Relaxed structures from a DFT study of these cases:
- C on O's site with added H near the interface of amorphous Al2O3 on amorphous In3GaZn2O8
- C on O's site near the interface of amorphous Al2O3 on amorphous In3GaZn2O8

They can include metastable forms and reference structures, such as a clean host or a free molecule. Learned potentials proposed many of the starting structures, and made any amorphous part.

A periodic cell (Al52CGa10HIn30O157Zn20, charge -1), relaxed in r2SCAN:
271
Lattice="11 0 0 0 11 0 0 0 26.1985" pbc="T T T"
O 7.539 9.462 0.246
O 0.375 10.143 0.188
In 8.316 3.51 0.291
In 2.549 3.767 0.604
O 5.582 7.134 0.602
Zn 6.89 0.213 0.813
Zn 3.563 0.39 0.755
Ga 5.753 5.243 1.035
O 9.274 5.185 0.968
O 5.969 3.184 1.139
In 3.5 7.465 1.073
In 9.404 9.151 1.108
O 1.35 7.786 1.155
O 3.872 5.221 1.41
In 0.122 6.073 1.395
Zn 0.049 2.464 1.576
O 9.177 2.269 1.695
O 3.293 9.716 1.71
O 3.308 2.065 1.917
Zn 1.354 9.76 1.948
O 1.054 4.002 2.248
O 9.455 7.504 2.414
O 5.867 0.118 2.458
O 0.875 0.836 2.569
O 8.88 10.545 2.6
O 6.569 5.63 2.733
Zn 8.506 5.699 2.679
In 5.345 2.14 2.805
O 3.968 7.301 3.129
Zn 4.151 5.215 3.411
Ga 10.359 0.126 3.534
Ga 2.363 1.563 3.477
Zn 8.88 2.747 3.521
In 4.333 9.494 3.526
O 0.601 6.537 3.587
O 0.276 9.471 3.638
O 7.171 1.983 3.948
O 9.477 4.518 4.013
Ga 10.226 7.749 4.117
O 4.739 3.557 4.223
O 6.19 8.952 4.219
In 7.315 10.724 4.186
O 3.601 0.405 4.274
In 0.681 4.461 4.298
Zn 2.342 7.15 4.252
In 6.498 6.902 4.528
O 10.035 1.532 4.622
O 2.682 5.313 4.805
O 1.799 2.599 4.894
O 8.592 7.162 5.03
O 2.97 8.752 5.182
Zn 1.21 9.518 5.403
In 6.359 2.898 5.648
O 6.935 4.999 5.644
O 8.905 10.197 5.611
O 10.897 8.109 5.893
Zn 4.404 0.477 6.041
O 6.442 0.519 6.041
In 9.019 4.999 6.084
In 3.197 3.893 6.164
O 5.169 6.87 6.152
O 0.162 4.897 6.289
In 9.205 1.073 6.532
Zn 1.216 1.633 6.557
O 4.552 2.35 6.603
O 8.147 2.977 6.801
In 8.958 8.427 6.865
O 1.135 10.701 6.887
In 3.935 8.205 7.036
Zn 0.436 6.6 7.093
Zn 5.953 5.511 7.274
O 10.632 2.172 7.452
O 4.421 10.222 7.554
O 9.416 6.436 7.687
O 2.173 2.876 7.765
O 1.828 7.821 7.845
O 4.239 4.714 7.979
O 7.228 8.727 7.957
In 6.545 10.775 8.056
Ga 0.915 9.514 8.259
O 8.451 0.601 8.48
In 4.058 2.531 8.686
O 10.178 9.161 8.835
In 7.83 2.851 8.91
O 6.89 4.929 8.896
O 6.016 1.754 8.984
In 0.397 3.094 9.097
O 4.514 7.85 9.088
Zn 8.714 5.676 9.327
In 4.025 9.989 9.73
O 3.406 0.949 9.838
O 9.491 3.93 9.819
Zn 2.255 7.588 9.794
In 6.644 8.036 9.845
In 4.714 5.378 9.914
O 1.859 9.66 9.85
O 6.162 10.071 10.18
O 0.009 1.348 10.294
In 9.307 0.236 10.354
O 1.706 4.014 10.395
O 0.481 7 10.516
Ga 10.113 8.176 10.468
Zn 1.7 0.558 10.633
O 8.526 7.197 10.6
O 4.532 3.396 10.675
O 7.988 1.843 10.934
Zn 5.935 1.89 10.989
O 3.176 6.457 11.036
O 6.016 6.431 11.155
Ga 2.909 3.162 11.589
O 9.852 9.618 11.654
In 1.307 5.593 11.84
O 3.907 9.334 11.79
In 9.223 3.203 11.984
O 2.162 1.633 12.218
Zn 5.747 10.211 12.269
Zn 7.789 6.405 12.395
In 4.617 7.371 12.378
O 5.389 1.015 12.566
O 7.711 4.464 12.696
O 10.738 4.489 12.673
O 6.45 8.5 12.694
O 2.819 4.482 12.841
O 9.983 1.631 13.243
In 2.486 9.379 13.313
Ga 10.569 9.542 13.445
Ga 0.857 1.414 13.506
O 0.557 7.887 13.512
O 3.503 7.694 14.028
O 5.33 3.443 14.134
O 8.367 6.979 14.146
C 1.032 10.626 14.139
Al 7.032 3.966 14.246
Ga 5.802 1.573 14.26
Al 0.045 4.206 14.378
O 7.543 2.266 14.487
Zn 3.623 4.221 14.497
In 7.215 8.669 14.625
O 0.969 2.77 14.752
O 1.206 5.428 14.836
O 9.259 9.847 14.798
O 6.213 10.561 14.786
Al 0.688 7.082 15.086
In 9.137 1.141 15.211
O 9.541 4.368 15.269
O 7.008 5.24 15.487
Al 8.765 5.974 15.681
H 3.962 10.124 15.705
O 3.196 9.545 15.817
O 3.917 5.766 15.857
Al 3.672 7.638 15.869
O 5.595 7.639 15.934
O 10.164 7.24 15.967
Al 1.588 10.5 16.023
O 5.172 1.495 16.088
O 2.922 3.493 16.309
O 1.938 7.245 16.306
Al 9.673 8.91 16.354
Al 6.19 0.084 16.477
Al 2.159 5.275 16.507
Al 5.6 5.793 16.46
Al 1.188 2.58 16.573
O 10.343 2.053 16.711
O 7.984 8.556 16.705
O 7.881 0.4 16.846
O 1.976 1.008 16.801
O 0.217 9.708 16.918
Al 4.436 2.843 17.022
O 0.564 4.285 17.082
Al 9.712 3.728 17.18
O 5.542 4.175 17.395
O 5.447 9.827 17.44
O 8.781 5.28 17.469
Al 6.446 8.23 17.507
O 7.977 2.935 17.738
O 3.901 7.755 17.888
Al 7.215 4.505 18.037
O 6.512 6.408 17.982
O 2.437 5.349 18.3
Al 7.899 1.316 18.353
Al 4.055 9.397 18.415
O 2.569 10.229 18.358
O 4.072 1.963 18.488
Al 0.812 9.619 18.649
Al 2.45 1.051 18.712
O 1.371 2.54 18.691
Al 2.658 6.966 18.867
Al 1.034 4.388 18.971
O 6.422 0.647 19.144
O 10.127 3.534 19.126
O 1.28 8 19.161
O 6.759 8.543 19.269
O 10.114 9.119 19.269
O 9.261 0.942 19.41
O 0.714 0.23 19.52
Al 10.812 1.905 19.471
O 0.008 5.763 19.497
Al 7.174 6.811 19.678
O 7.446 4.755 19.84
Al 9.383 5.05 19.925
Al 10.615 7.456 19.904
Al 4.982 1.547 19.966
O 8.878 6.829 20.039
O 4.508 9.388 20.183
Al 6.351 10.012 20.288
Al 9.449 10.389 20.256
O 3.253 0.891 20.483
O 3.419 6.794 20.469
O 1.859 4.288 20.794
O 5.843 2.855 20.93
O 5.908 6.416 20.884
O 7.939 10.221 21.073
O 0.408 1.943 21.221
Al 6.091 4.662 21.263
Al 4.797 7.783 21.267
Al 0.93 0.23 21.404
O 5.527 0.383 21.392
Al 2.919 5.5 21.541
O 2.011 9.824 21.547
Al 3.727 10.466 21.513
O 0.082 7.469 21.63
O 9.731 4.683 21.665
O 10.383 10.456 21.731
Al 1.38 3.115 22.018
O 6.136 8.788 21.993
Al 6.408 1.725 22.241
O 4.331 4.6 22.171
Al 1.654 8.159 22.364
Al 0.093 5.777 22.495
O 3.598 8.286 22.56
Al 7.551 9.524 22.645
O 8.102 2.171 22.66
O 1.882 6.319 22.705
O 7.135 4.791 22.793
Al 8.706 3.904 22.87
O 2.755 2.431 22.968
O 0.662 4.077 23.255
O 3.931 10.906 23.323
O 0.979 0.448 23.435
Al 10.462 10.017 23.417
Al 4.113 3.436 23.49
O 8.988 8.893 23.465
O 7.017 0.006 23.621
O 5.55 2.387 23.667
Al 2.613 0.904 23.869
O 10.088 5.968 23.939
O 0.737 8.817 23.862
O 5.003 6.42 24.076
Al 8.35 1.256 24.208
Al 6.551 5.731 24.205
Al 4.116 7.878 24.182
Al 9.291 7.4 24.448
Al 5.364 10.759 24.361
O 9.281 3.492 24.52
O 9.785 0.303 24.56
O 7.572 7.084 24.808
O 5.354 9.06 24.82
Al 10.986 4.072 24.868
Al 0.473 0.713 25.335
O 3.995 3.414 25.275
O 2.8 8.044 25.329
O 2.304 0.776 25.558
O 7.428 1.765 25.634
Al 5.662 2.595 25.583
O 6.58 4.575 25.552
Al 1.009 8.462 25.627
O 5.158 0.754 25.823
O 0.347 2.455 25.798
Al 6.547 8.176 25.8
O 1.048 5.03 25.943
O 10.241 7.853 25.856

A periodic cell (Al52CGa10HIn30O157Zn20, charge -1), relaxed in r2SCAN:
271
Lattice="11 0 0 0 11 0 0 0 26.1985" pbc="T T T"
O 0.365 10.142 0.198
In 8.337 3.484 0.278
O 7.538 9.45 0.279
In 2.551 3.764 0.61
Zn 3.558 0.38 0.729
O 5.615 7.118 0.705
Zn 6.846 0.199 0.785
Ga 5.762 5.22 1.042
O 9.285 5.16 0.993
O 5.968 3.162 1.149
In 3.509 7.449 1.075
In 9.406 9.154 1.122
O 1.345 7.79 1.196
O 3.878 5.203 1.432
In 0.117 6.08 1.391
Zn 0.059 2.456 1.555
O 9.189 2.255 1.706
O 3.295 9.719 1.713
O 3.314 2.046 1.927
Zn 1.356 9.759 1.942
O 1.063 3.982 2.262
O 9.441 7.502 2.44
O 5.872 0.104 2.47
O 0.881 0.833 2.584
O 8.896 10.534 2.639
Zn 8.508 5.682 2.679
In 5.348 2.126 2.808
O 6.573 5.578 2.769
O 3.982 7.295 3.139
Zn 4.162 5.198 3.413
Ga 10.376 0.134 3.547
Ga 2.373 1.55 3.482
Zn 8.891 2.737 3.523
In 4.354 9.491 3.509
O 0.599 6.528 3.615
O 0.281 9.467 3.651
O 7.18 1.969 3.957
O 9.486 4.506 4.026
Ga 10.232 7.751 4.127
O 4.734 3.535 4.25
Zn 2.353 7.143 4.24
O 6.201 8.953 4.24
In 7.33 10.718 4.187
O 3.604 0.388 4.291
In 0.685 4.449 4.301
In 6.508 6.899 4.504
O 10.046 1.527 4.657
O 2.685 5.307 4.812
O 1.808 2.581 4.913
O 8.6 7.153 5.059
O 3.003 8.732 5.192
Zn 1.246 9.511 5.371
O 6.944 4.969 5.636
In 6.375 2.873 5.657
O 8.901 10.188 5.651
O 10.918 8.11 5.914
Zn 4.412 0.451 6.048
O 6.46 0.521 6.065
In 3.221 3.866 6.135
In 9.02 5.008 6.075
O 5.231 6.892 6.165
O 0.161 4.841 6.319
In 9.203 1.062 6.553
Zn 1.234 1.617 6.568
O 4.559 2.322 6.62
O 8.179 2.968 6.823
In 8.965 8.42 6.881
O 1.242 10.677 6.869
In 3.968 8.202 7.037
Zn 0.453 6.57 7.063
Zn 5.978 5.499 7.246
O 10.677 1.998 7.582
O 4.441 10.217 7.587
O 9.432 6.43 7.693
O 2.172 2.893 7.787
O 1.86 7.772 7.842
O 4.253 4.716 7.945
O 7.268 8.753 8.024
In 6.556 10.779 8.076
Ga 0.948 9.463 8.196
O 8.452 0.618 8.531
In 4.064 2.546 8.681
O 10.217 9.162 8.806
In 7.816 2.856 8.921
O 6.896 4.925 8.887
O 6.009 1.757 9
In 0.395 3.15 9.09
O 4.555 7.838 9.102
Zn 8.703 5.689 9.322
O 9.484 3.931 9.811
In 4.773 5.452 9.841
Zn 2.267 7.557 9.779
O 1.878 9.666 9.801
In 4.039 9.981 9.753
O 3.418 0.965 9.883
In 6.682 8.105 9.921
O 6.149 10.13 10.23
In 9.326 0.286 10.391
Zn 1.663 0.57 10.448
O 1.648 4.077 10.436
Ga 10.134 8.206 10.441
O 0.028 1.452 10.474
O 4.562 3.46 10.632
O 0.504 7.039 10.552
O 8.56 7.214 10.596
Zn 5.914 1.844 10.989
O 7.96 1.847 10.977
O 3.197 6.447 11.025
O 6.055 6.443 11.147
Ga 2.955 3.368 11.525
O 9.874 9.641 11.637
O 3.9 9.348 11.821
In 9.232 3.221 11.971
In 1.285 5.701 11.954
O 2.356 1.718 12.267
In 4.635 7.365 12.35
Zn 7.831 6.415 12.376
Zn 5.698 10.246 12.395
H 3.192 1.258 12.518
O 5.134 1.065 12.557
O 7.724 4.488 12.649
O 10.749 4.475 12.673
O 6.454 8.516 12.667
O 2.818 4.555 12.867
O 9.996 1.647 13.241
In 2.528 9.334 13.402
Ga 10.587 9.532 13.433
Ga 0.834 1.41 13.537
O 0.573 7.868 13.524
O 5.326 3.507 14.045
O 3.485 7.614 13.989
O 8.409 6.981 14.115
C 1.069 10.628 14.084
Ga 5.77 1.655 14.199
Al 7.037 4.007 14.196
O 7.532 2.294 14.393
Al 0.031 4.184 14.384
Zn 3.62 4.239 14.522
In 7.232 8.651 14.604
O 6.317 10.632 14.612
O 0.993 2.763 14.747
O 1.183 5.412 14.806
O 9.292 9.849 14.779
Al 0.657 7.051 15.107
In 9.106 1.166 15.195
O 9.525 4.355 15.252
O 7.005 5.266 15.438
Al 8.759 5.968 15.675
O 3.925 5.742 15.846
Al 3.633 7.579 15.807
O 5.589 7.641 15.868
O 3.12 9.477 15.901
O 5.176 1.532 16.015
O 10.142 7.241 15.977
Al 1.588 10.482 15.992
Al 6.196 0.106 16.319
O 2.919 3.489 16.316
O 1.917 7.162 16.304
Al 5.61 5.802 16.442
Al 9.663 8.919 16.359
Al 2.147 5.271 16.539
Al 1.193 2.565 16.607
O 10.338 2.059 16.686
O 7.958 8.573 16.662
O 7.865 0.423 16.786
O 1.967 0.982 16.798
O 0.208 9.715 16.911
Al 4.44 2.842 17.019
O 0.569 4.289 17.086
Al 9.711 3.726 17.199
O 5.496 9.882 17.326
O 5.556 4.173 17.362
O 8.771 5.278 17.442
Al 6.396 8.253 17.479
Al 3.82 9.509 17.551
O 7.975 2.934 17.712
O 3.929 7.787 17.799
O 6.508 6.422 17.946
Al 7.215 4.506 18.04
Al 7.895 1.313 18.317
O 2.452 5.393 18.32
O 4.067 1.963 18.474
O 2.584 10.237 18.451
O 1.357 2.538 18.678
Al 0.805 9.633 18.668
Al 2.446 1.047 18.762
Al 2.725 7.038 18.875
Al 1.071 4.401 19.001
O 6.409 0.684 19.096
O 10.098 3.517 19.122
O 1.267 7.991 19.116
O 6.785 8.587 19.199
O 10.109 9.127 19.28
O 9.22 0.901 19.419
O 0.71 0.246 19.533
Al 10.788 1.891 19.489
O 0.007 5.737 19.536
Al 7.173 6.863 19.64
O 7.454 4.761 19.825
Al 9.368 5.046 19.942
Al 10.626 7.451 19.895
Al 4.97 1.584 19.972
O 8.88 6.835 20
Al 6.295 10.102 20.107
Al 9.354 10.336 20.284
O 4.65 9.37 20.419
O 3.266 0.926 20.497
O 3.423 6.826 20.484
O 1.891 4.259 20.778
O 5.906 6.449 20.823
O 5.82 2.932 20.898
O 7.822 10.059 21.069
O 0.393 1.948 21.225
Al 6.085 4.723 21.253
Al 0.881 0.221 21.436
O 5.587 0.471 21.382
Al 4.818 7.814 21.363
Al 2.91 5.518 21.524
O 1.991 9.827 21.547
Al 3.716 10.467 21.479
O 0.064 7.492 21.628
O 9.694 4.69 21.683
O 10.31 10.469 21.745
Al 1.39 3.109 22.019
Al 6.377 1.825 22.22
O 4.33 4.656 22.189
Al 1.654 8.148 22.378
Al 0.068 5.783 22.488
O 6.114 8.466 22.459
O 3.527 8.212 22.634
O 8.079 2.158 22.692
O 1.836 6.287 22.68
Al 7.493 9.412 22.682
O 7.117 4.814 22.801
Al 8.681 3.901 22.895
O 2.771 2.451 22.978
O 0.645 4.065 23.241
O 3.945 10.892 23.296
O 0.983 0.465 23.41
Al 10.42 9.967 23.418
Al 4.104 3.49 23.512
O 8.983 8.848 23.485
O 5.55 2.446 23.668
O 7.013 10.908 23.677
Al 2.63 0.902 23.844
O 0.729 8.821 23.878
O 10.114 5.978 23.963
Al 8.291 1.15 24.197
Al 6.534 5.733 24.235
Al 4.115 7.841 24.225
O 4.945 6.34 24.259
Al 5.348 10.688 24.365
O 9.78 0.277 24.55
O 9.279 3.551 24.538
Al 9.276 7.377 24.487
Al 10.985 4.095 24.856
O 7.566 7.059 24.881
O 5.256 9.049 24.994
Al 0.47 0.707 25.302
O 3.989 3.409 25.298
O 2.768 7.992 25.359
O 2.3 0.753 25.534
O 7.431 1.743 25.631
Al 5.665 2.595 25.576
O 6.596 4.548 25.57
Al 1.003 8.451 25.641
O 5.152 0.752 25.8
O 0.342 2.448 25.785
O 10.243 7.832 25.891
Al 6.53 8.159 25.856
O 1.05 5.024 25.957

A periodic cell (Al52CGa10HIn30O157Zn20, charge -1), relaxed in r2SCAN:
271
Lattice="11 0 0 0 11 0 0 0 26.1985" pbc="T T T"
O 0.356 10.143 0.19
In 8.324 3.498 0.265
O 7.527 9.454 0.265
In 2.531 3.764 0.599
Zn 3.552 0.382 0.734
O 5.603 7.12 0.699
Zn 6.849 0.206 0.782
Ga 5.744 5.22 1.037
O 9.27 5.174 0.982
O 5.948 3.169 1.141
In 3.502 7.457 1.076
In 9.404 9.172 1.09
O 1.341 7.797 1.193
O 3.857 5.21 1.421
In 0.105 6.088 1.384
Zn 0.047 2.464 1.548
O 9.177 2.263 1.681
O 3.287 9.718 1.713
O 3.296 2.055 1.92
Zn 1.347 9.766 1.939
O 1.051 3.987 2.264
O 9.44 7.519 2.405
O 5.852 0.115 2.456
O 0.867 0.834 2.561
O 8.875 10.553 2.596
Zn 8.486 5.718 2.662
In 5.324 2.135 2.797
O 6.557 5.58 2.758
O 3.971 7.295 3.148
Zn 4.114 5.194 3.398
Ga 10.35 0.139 3.519
Ga 2.343 1.566 3.471
Zn 8.868 2.773 3.485
In 4.32 9.498 3.522
O 0.584 6.536 3.602
O 0.267 9.481 3.642
O 7.167 1.997 3.929
O 9.464 4.532 4.007
Ga 10.221 7.766 4.091
In 7.297 10.731 4.143
O 4.708 3.544 4.234
Zn 2.33 7.15 4.24
O 6.172 8.959 4.235
O 3.571 0.399 4.28
In 0.66 4.457 4.303
In 6.438 6.897 4.489
O 10.055 1.57 4.594
O 2.66 5.314 4.812
O 1.792 2.591 4.91
O 8.56 7.164 4.995
O 2.953 8.744 5.192
Zn 1.198 9.525 5.395
In 6.358 2.906 5.626
O 6.904 5.007 5.637
O 8.902 10.224 5.557
O 10.867 8.129 5.891
Zn 4.387 0.488 6.028
O 6.424 0.532 6.008
In 8.991 5.048 6.049
In 3.211 3.881 6.136
O 5.173 6.898 6.17
O 0.127 4.888 6.309
In 9.204 1.112 6.462
Zn 1.223 1.625 6.569
O 4.564 2.354 6.617
O 8.177 3.007 6.758
In 8.897 8.44 6.765
O 1.181 10.69 6.896
In 3.917 8.22 7.039
Zn 0.411 6.613 7.075
Zn 5.948 5.525 7.27
O 10.649 2.04 7.555
O 4.413 10.238 7.556
O 9.398 6.503 7.66
O 2.177 2.9 7.76
O 1.791 7.827 7.874
O 7.237 8.756 7.933
O 4.238 4.728 7.978
In 6.519 10.791 8.017
Ga 0.936 9.531 8.278
O 8.414 0.625 8.373
In 4.074 2.562 8.686
In 7.854 2.87 8.854
O 6.917 4.94 8.874
O 6.039 1.784 8.981
O 10.198 9.304 8.965
In 0.442 3.139 9.082
O 4.51 7.868 9.091
Zn 8.711 5.738 9.293
O 9.521 3.988 9.739
In 4.043 10.014 9.742
O 3.409 0.975 9.821
Zn 2.233 7.601 9.82
In 6.658 8.05 9.812
In 4.7 5.41 9.903
O 1.887 9.682 9.871
In 9.432 0.182 10.105
O 6.186 10.084 10.151
O 0.026 1.427 10.391
O 1.718 4.057 10.421
Zn 1.72 0.594 10.634
O 0.475 7.013 10.567
O 8.541 7.238 10.599
Ga 10.132 8.218 10.558
O 4.559 3.424 10.667
O 8.103 1.816 10.876
Zn 6.005 1.915 10.961
O 6.029 6.449 11.122
O 3.181 6.485 11.054
Ga 2.939 3.203 11.583
O 9.886 9.691 11.711
In 9.258 3.288 11.824
O 3.99 9.399 11.816
In 1.33 5.64 11.933
O 2.249 1.645 12.238
Zn 5.87 10.225 12.245
Zn 7.791 6.445 12.393
In 4.643 7.404 12.351
O 5.481 1.029 12.525
H 9.72 0.826 12.701
O 10.784 4.395 12.663
O 7.771 4.484 12.66
O 6.497 8.485 12.688
O 2.857 4.489 12.864
O 10.03 1.583 13.218
In 2.702 9.529 13.434
O 0.514 7.797 13.513
Ga 10.65 9.458 13.479
Ga 1.024 1.386 13.564
O 3.504 7.701 13.991
O 5.43 3.452 14.076
O 8.407 6.983 14.14
Ga 5.884 1.595 14.221
Al 7.14 3.973 14.238
C 1.082 10.595 14.153
Al 0.021 4.182 14.392
O 7.648 2.259 14.466
Zn 3.723 4.214 14.492
In 7.233 8.652 14.637
O 6.376 10.62 14.713
O 0.886 2.716 14.786
O 1.194 5.387 14.797
O 9.335 9.865 14.831
Al 0.667 7.031 15.094
O 9.512 4.357 15.253
In 9.123 1.083 15.351
O 7.024 5.255 15.463
Al 8.765 5.978 15.699
O 3.94 5.736 15.81
Al 3.642 7.585 15.803
O 5.6 7.636 15.892
O 3.153 9.482 15.943
O 5.214 1.523 16.041
O 10.164 7.223 15.998
Al 1.605 10.452 16.051
O 2.923 3.47 16.288
O 1.931 7.149 16.287
Al 6.203 0.096 16.405
Al 5.616 5.795 16.443
Al 9.682 8.892 16.398
Al 2.166 5.252 16.511
Al 1.19 2.558 16.631
O 7.979 8.538 16.691
O 1.966 0.976 16.823
O 10.335 2.039 16.765
O 7.873 0.375 16.902
Al 4.444 2.829 17.017
O 0.213 9.703 16.955
O 0.566 4.278 17.084
Al 9.71 3.724 17.227
O 5.546 4.172 17.37
O 5.504 9.858 17.39
O 8.778 5.272 17.464
Al 6.413 8.234 17.506
Al 3.83 9.481 17.603
O 7.965 2.93 17.731
O 3.926 7.758 17.811
Al 7.207 4.508 18.048
O 6.511 6.407 17.963
O 2.456 5.375 18.302
Al 7.884 1.328 18.387
O 4.06 1.961 18.48
O 2.577 10.226 18.466
O 1.358 2.54 18.69
Al 0.806 9.625 18.705
Al 2.441 1.043 18.77
Al 2.717 7.014 18.875
Al 1.076 4.398 19
O 6.39 0.686 19.125
O 10.094 3.514 19.134
O 1.265 7.976 19.128
O 6.79 8.567 19.23
O 10.109 9.122 19.307
O 0.705 0.247 19.544
O 9.215 0.914 19.469
Al 10.787 1.891 19.5
O 0.011 5.73 19.541
Al 7.173 6.843 19.662
O 7.449 4.754 19.837
Al 9.37 5.04 19.947
Al 10.623 7.442 19.906
Al 4.952 1.579 19.986
O 8.882 6.824 20.013
Al 6.285 10.088 20.122
Al 9.351 10.335 20.304
O 4.633 9.364 20.407
O 3.254 0.921 20.505
O 3.419 6.812 20.483
O 1.892 4.258 20.78
O 5.898 6.436 20.837
O 5.813 2.919 20.909
O 7.816 10.069 21.08
O 0.389 1.95 21.235
Al 6.077 4.71 21.26
Al 0.876 0.223 21.449
O 5.565 0.456 21.398
Al 4.811 7.808 21.356
Al 2.908 5.514 21.532
O 1.981 9.824 21.548
Al 3.709 10.458 21.487
O 0.057 7.483 21.638
O 9.693 4.684 21.688
O 10.307 10.469 21.76
Al 1.39 3.109 22.022
Al 6.369 1.807 22.228
O 4.325 4.647 22.193
Al 1.648 8.147 22.381
O 6.107 8.475 22.442
Al 0.068 5.777 22.492
O 3.523 8.215 22.627
O 8.07 2.152 22.69
O 1.836 6.288 22.686
Al 7.487 9.415 22.689
O 7.112 4.807 22.803
Al 8.673 3.891 22.89
O 2.766 2.445 22.979
O 0.649 4.069 23.242
O 3.932 10.884 23.305
O 0.977 0.465 23.418
Al 10.415 9.967 23.43
Al 4.098 3.483 23.513
O 8.976 8.847 23.49
O 5.541 2.438 23.672
O 7.005 10.913 23.68
Al 2.624 0.901 23.852
O 0.726 8.821 23.877
O 10.113 5.965 23.971
Al 8.287 1.156 24.201
Al 6.527 5.733 24.23
O 4.941 6.345 24.247
Al 4.108 7.844 24.22
Al 5.34 10.69 24.368
O 9.274 3.54 24.53
Al 9.272 7.369 24.484
O 9.772 0.28 24.558
Al 10.974 4.111 24.851
O 7.56 7.057 24.875
O 5.252 9.047 24.985
Al 0.464 0.716 25.304
O 3.979 3.41 25.296
O 2.764 7.995 25.355
O 2.293 0.756 25.541
O 7.42 1.748 25.631
Al 5.653 2.593 25.576
O 6.584 4.552 25.565
Al 1.002 8.451 25.638
O 5.142 0.752 25.803
O 0.347 2.46 25.78
O 10.243 7.831 25.88
Al 6.522 8.157 25.851
O 1.039 5.036 25.954
